DFT results

ordered W0.5Mo0.5S3 (P4mm) by GGA-PBE (remark: doubtful: it includes the strain energy of another functional's geometry) → formation enthalpy -0.09 eV/atom